DFT results

Crystal & Space group & Functional & Remark & Result \\
\hline
RuCuZn2 & R-3m & DFT (PBEsol) & - & average Fermi velocity 4.773 10⁵ m/s; shear modulus (VRH average) 61.23 GPa; E_Hill 163.9 GPa; c11 272.1 GPa; c12 126.2 GPa; c13 105.7 GPa \\
Mg2PdBi & P4/mmm & MS-PBEl & doubtful & average Fermi velocity 8.504 10⁵ m/s \\
MgYPt2 & P4/mmm & HSE12+SOC & doubtful & average Fermi velocity 10.49 10⁵ m/s \\
MoAl & Fd-3m & DFT (PBEsol) & doubtful & average Fermi velocity 4.558 10⁵ m/s \\
TiMoAl2 & Imm2 & DFT (PBEsol) & - & average Fermi velocity 2.619 10⁵ m/s; shear modulus (VRH average) 57.53 GPa; E_Hill 152.7 GPa; Poisson's ratio (Voigt–Reuss–Hill average) 0.327; longitudinal wave velocity of the polycrystalline aggregate 6.461 km/s; isotropic aggregate VS 3.274 km/s \\
Co3Ni & Pm-3m & r2SCAN meta-GGA & doubtful & average Fermi velocity 3.805 10⁵ m/s \\
Ba2PtGa & R3m & r2SCAN meta-GGA & doubtful & average Fermi velocity 2.367 10⁵ m/s \\
BaPt3 & R-3m & r2SCAN meta-GGA & doubtful & average Fermi velocity 6.013 10⁵ m/s \\
Sr2AgGa & P4/mmm & r2SCAN meta-GGA & doubtful & average Fermi velocity 4.083 10⁵ m/s \\
HfN & P6_3/mmc & DFT (PBEsol) & doubtful & average Fermi velocity 5.067 10⁵ m/s \\
CaLa & P4/nmm & mBEEF & doubtful & average Fermi velocity 3.036 10⁵ m/s \\
MgZr2Ti & P4/mmm & HISS & doubtful & average Fermi velocity 3.157 10⁵ m/s \\